DFT results

With DFT-r2SCAN, we obtain for a Zn atom (bonded to 4 O; 3.63 Å from the defect) at an O vacancy holding two H (charge +2; as one H on metal and a hydroxyl; the missing O was bonded to 1 In and 3 Zn; nearest metals Zn at 2.0 Å, Zn at 2.0 Å, In at 2.1 Å, Zn at 2.4 Å and Zn at 3.6 Å) in amorphous multicomponent oxide with In, Ga and Zn cations in a mole ratio of 1:1:2 (remark: such values missed their lab check; a learned potential made the glass) a quadrupole coupling C_Q of ⁶⁷Zn of -36.4 MHz and a field-gradient asymmetry η of 0.73.
Calculations on CsCl-type RhAl(110) with one Al adatom per surface cell (cell cross-section parallel to the surface: 100 Å²) with LAK + Boltzmann transport (remark: the same calculation in r2SCAN missed its lab check on pure metals; a wider cell would probably scatter more) yield a diffuseness 1 - p of electron scattering (share of drift momentum lost, 0 if specular) of 0.225, an added resistivity times thickness per surface of a thick film (averaged over current directions) of 6.60 μΩ cm nm, an added resistivity times thickness per surface of a thick film (current along [001]) of 7.42 μΩ cm nm, an added resistivity times thickness per surface of a thick film (current along [1-10]) of 5.89 μΩ cm nm, a diffuse-scattering cross-section per defect of 12.6 Å² and a rise in resistivity times thickness over the clean surface's, scaled to one defect per nm² of 3.70 μΩ cm nm.
Calculations on the gas-phase ion-pair formation e⁻ + CHF3 → CHF2⁺ + F⁻ + e⁻ with ωB97M-V//ωB97X-D3(BJ) (remark: not checked against measurements) yield a thermochemical threshold energy at 0 K of 10.70 eV.
With r²SCAN+rVV10, we obtain for single Hf adatom on a defect-free, free-standing h-BN monolayer (relaxed adsorption geometry) a Bader charge of Hf of 0.41 e, a Hirshfeld moment of Hf of 1.26 μB, a net spin moment of 2 μB, a shortest Hf-N distance of 2.54 Å and a shortest Hf-B distance of 2.56 Å.
With r²SCAN-D4//ωB97X-D3(BJ), we obtain for gaseous LaCp2 (name: bis(cyclopentadienyl)lanthanum) (remark: not checked against measurements; a ground state's spin is unsure; not a one-electron transition, so may not be a spectrum's first strong band) an anion vertical detachment energy of 0.49 eV.
With r²SCAN + T-matrix and Boltzmann transport, we obtain for the Hf_Al defect in α-Al2O3 (charge state +1, free-carrier scattering neglected, defect concentration 1 × 10²⁰ cm⁻³, directionally averaged) (remark: this method missed its lab check on dopants that give free carriers; the defect's scattering is probably a little low; may not be converged in the phonon mesh) a lattice thermal conductivity at 300 K (free paths limited by boundaries to 20 nm) of 11.0 W/(m K), a lattice thermal conductivity at 300 K (free paths limited by boundaries to 100 nm) of 16.4 W/(m K) and a lattice thermal conductivity at 300 K (free paths limited by boundaries to 1000 nm) of 22.2 W/(m K).
Calculations on the reaction Ru(Me-amd)* + O* → Ru(CH3NC(CH3)NCH2)* + OH* on Ru(10-11) (Me-amd: N,N'-dimethylacetamidinate) with r²SCAN+rVV10//rev-vdW-DF2 (remark: the same calculation in rev-vdW-DF2 missed its lab check) yield an activation barrier from the separately adsorbed reactants of 1.56 eV.
Calculations on the etch step *MoOCl3 + *Cl → MoOCl4(g) (the Mo is an adatom, and takes Cl from the terrace) on Mo(110) with 3.6 Cl per nm² on its terrace (1.12 nm² cell) with RPBE//r²SCAN+rVV10 (remark: not checked against measurements; its electronic state is in doubt) yield a reaction energy (to the separated products) of 4.21 eV and a reaction energy (to the adsorbed product in its lowest form found) of 0.52 eV.
Calculations on Sn-doped monoclinic HfO2 (P21/c) with 25% of cation sites substituted (fully relaxed Hf24Sn8O64 supercell, one special quasi-random structure) with r²SCAN+rVV10 yield a mean Bader charge of Sn of 2.60 e, a mean Bader charge of Hf of 2.73 e and a mean Bader charge of O of -1.35 e.
With r²SCAN+rVV10, we obtain for Ru_3 adsorbed on Si(100)-(2×1) with every dimer terminated as OH–Si–Si–H and all OH ends on the same side of the row (minimum-energy geometry found, adsorbate–surface reaction allowed) (remark: an atom lies within the surface; it reacts with the surface, and a lower structure may well be missing) a shortest Ru-Ru distance within the cluster of 2.85 Å, a shortest distance to a surface Si atom of 2.26 Å, a net Bader charge on the cluster of -2.98 e, a net Hirshfeld spin moment on the cluster of 0.0 μB and an adhesion energy against the free cluster frozen in this shape (positive if bound) of 12.98 eV.
Calculations on the reaction OH* + CF3COOH → O2CCF3* + H2O (surface group's replacement) on hydroxylated wz-ZnO(0001) with 5.6 bridging OH per nm² (slab model with a 1.08 nm² lateral cell) with RPBE//r²SCAN+rVV10 (remark: not checked against measurements; the polar slab has an unscreened field) yield a reaction energy (from the separated reactants to the separated products, at the best site found) of -0.94 eV.
Calculations on a Zn atom (bonded to 4 O; to 5 O without the defect; 3.05 Å from the defect) at an O vacancy holding one H (charge +1; as H on metal; the missing O was bonded to 2 In and 2 Zn; nearest metals Zn at 1.9 Å, In at 2.1 Å, In at 2.9 Å, Zn at 3.1 Å and Ga at 3.1 Å) in amorphous In-Ga-Zn oxide (In:Ga:Zn = 3:1:2) with LAK on r²SCAN geometries (remark: such values missed their lab check; a learned potential made the glass) yield a quadrupole coupling C_Q of ⁶⁷Zn of 33.2 MHz.